Simulation summary

trigonal Fe2Si (space group P-3m1) by PBEsol+DMFT -> largest long-lived d-shell local moment in the paramagnetic state 2.298 μB, largest instantaneous d-electron local moment 2.571 μB
orthorhombic La2Rh5B4 (space group Fmmm) by PBEsol+DMFT -> largest long-lived d-shell local moment in the paramagnetic state 0.070 μB, largest instantaneous d-electron local moment 1.257 μB, mass enhancement m*/m 1.050
monoclinic CrP4(001) (space group C2/c), 5.3-Å-thick slab by PBEsol+DMFT -> largest long-lived d-shell local moment in the paramagnetic state 0.992 μB, largest instantaneous d-electron local moment 2.176 μB, mass enhancement m*/m 1.850
cubic K3CrH6(110) (space group Fm-3m), 8.9-Å-thick slab by PBEsol+DMFT -> largest long-lived d-shell local moment in the paramagnetic state 3.318 μB, largest instantaneous d-electron local moment 3.495 μB
tetragonal ordered Ta0.5Nb0.5C(001) (space group I41/amd), 6.7-Å-thick slab by PBEsol+DMFT -> largest long-lived d-shell local moment in the paramagnetic state 0.086 μB, largest instantaneous d-electron local moment 1.654 μB, mass enhancement m*/m 1.029
D019 MoCo3, Y-on-Mo substitution, sublattice concentration 1/6 by PBEsol+DMFT -> largest long-lived d-shell local moment in the paramagnetic state 0.262 μB, largest instantaneous d-electron local moment 1.772 μB
cubic Ni2SnO4 (space group Fd-3m) by PBEsol+DMFT -> largest long-lived d-shell local moment in the paramagnetic state 1.868 μB, largest instantaneous d-electron local moment 1.904 μB
tetragonal CoNi5Cu4 (space group P4/mmm) by PBEsol+DMFT -> largest long-lived d-shell local moment in the paramagnetic state 1.041 μB, largest instantaneous d-electron local moment 1.659 μB
cubic NiAlP(110) (space group F-43m), 11.5-Å-thick slab by PBEsol+DMFT -> largest long-lived d-shell local moment in the paramagnetic state 0.023 μB, largest instantaneous d-electron local moment 0.954 μB, mass enhancement m*/m 1.087
monoclinic Ta3Mo (space group P21/m) by PBEsol+DMFT -> largest long-lived d-shell local moment in the paramagnetic state 0.069 μB, largest instantaneous d-electron local moment 1.713 μB, mass enhancement m*/m 1.018
hexagonal AgCuFe2O4 (space group P-6m2) by PBEsol+DMFT -> largest long-lived d-shell local moment in the paramagnetic state 4.734 μB, largest instantaneous d-electron local moment 4.758 μB
fct CoPt, Ni-on-Pt substitution, sublattice concentration 1/16 by PBEsol+DMFT -> largest long-lived d-shell local moment in the paramagnetic state 1.224 μB, largest instantaneous d-electron local moment 1.780 μB